Calculated properties

BaSrFe2O6 (P4/mmm), +6.75% shear strain between [001] and [100] / PBEsol+DMFT / largest local d moment surviving at long times in the paramagnet 3.759 Bohr magnetons / largest equal-time local magnetic moment of any d shell 3.920 Bohr magnetons
HfZr$_{2}$Zn$_{3}$ (I4/mmm), I4/mmm order with 56% unlike pairs / r²SCAN / average volume per atom 18.1 Å³/atom